Simulation summary

compound	space group	case	functional	result
monoclinic Ta2Nb4C3	Cm, no. 8	neutral vacancy on the Nb sublattice (V_Nb) (site 4 of 4), 27-atom simulation cell	optB88-vdW	D(E) averaged from about 0.4 eV below to about 0.4 eV above EF 0.480 states/eV per atom
monoclinic Ba3SrPb4	Cm, no. 8	-	r²SCAN	D(E) averaged from about 0.4 eV below to about 0.4 eV above EF 0.414 states/eV per atom
rhombohedral MgAl	R-3m, no. 166	substitutional Ge on the Al site (Ge_Al), 1 of 16 replaced	PBEsol	D(E) averaged from about 0.4 eV below to about 0.4 eV above EF 0.435 states/eV per atom
cubic CoCu2	Fm-3m, no. 225	-	BLYP	D(E) averaged from about 0.4 eV below to about 0.4 eV above EF 1.278 states/eV per atom; spin polarization near EF -71.96 %; maximum local spin moment 1.472 μB
rock-salt cadmium monoxide	-	-	PBE	D(E) averaged from about 0.4 eV below to about 0.4 eV above EF 0.049 states/eV per atom; GH 44.83 GPa; modulus of elasticity (Hill average) 120.3 GPa; elastic stiffness constant C11 183.6 GPa; elastic stiffness constant C12 97.85 GPa; elastic stiffness constant C44 46.20 GPa
orthorhombic Si5C4Ge	Imm2, no. 44	substitutional B on the C site (B_C) (site 1 of 2), B doping level: 25%	LDA	D(E) averaged from about 0.4 eV below to about 0.4 eV above EF 0.090 states/eV per atom
tetragonal Si4C3Ge	P-4m2, no. 115	neutral C antisite on the Si site (C_Si) (next to 2 C), 32-atom simulation cell	PBE	D(E) averaged from about 0.4 eV below to about 0.4 eV above EF 0.137 states/eV per atom
TaWMoS6	P3m1	N substituting for S (site 4 of 6), 1 in 24	rVV10	D(E) averaged from about 0.4 eV below to about 0.4 eV above EF 0.283 states/eV per atom